With r²SCAN, we obtain for the yttrium copper tin sulfide YCuSnS3 (Ama2, orthorhombic) a unit cell dimension a of 10.28 Å, a b-axis length of 12.85 Å, a cell length c of 3.998 Å, a mass density of 4.617 g/cm³, a mean nearest-neighbor separation of 2.455 Å and a mean nearest-neighbour (NN) distance of yttrium for a coordination number of 6 of 2.744 Å.